First-principles data

Q: What does r2SCAN+rVV10 give for a surface Hf atom (bonded to 6 O, and to F of the adsorbate; 1.4 Å below the adsorbate-free surface's top heavy atom) beside intact adsorbed XeF2 on bare monoclinic HfO2(-111) (coverage 0.76 per nm²) (remark: at best metastable, as a reacted form is lower)?
A: The shortest Hf–O bond is 2.07 Å, the length of the longest hafnium–oxygen bond is 2.17 Å and the interatomic distance of the Hf-F bond (substrate to adsorbate) is 2.24 Å.